Computed values

crystal  space group  system  theory  result
Mn2 Si1 Ti1  Fm-3m  double counting: fixed, kelvin: 600  r2SCAN+DMFT at 600 K with a fixed double counting  proportion of states on the magnetic ions at the poorer edge of the DMFT band gap, defined as 0 if the gap is absent or set by a broad band 0.00 %
La1 O2 Tl1  R-3m  -  r2SCAN meta-GGA  calculated band gap 2.3 eV
Sr3FeGaO6  Cmmm  -  r2SCAN+U  average volume per atom 14 Å³/atom
Ac2 C1 N2 O2  Cmce  -  DD-r2SCANH with spin-orbit coupling  calculated band gap 6.2 eV